Calculated properties

[DFT (r2SCAN)] Ga5P2As2Sb (No. 160): lattice constant a = 4.011 Å, lattice constant c = 49.23 Å, density = 4.954 g/cm³, mean distance to the nearest neighbour = 2.419 Å, shortest distance from Ga to its first shell of neighbours = 2.349 Å, longest distance from Ga to its first shell of neighbours = 2.641 Å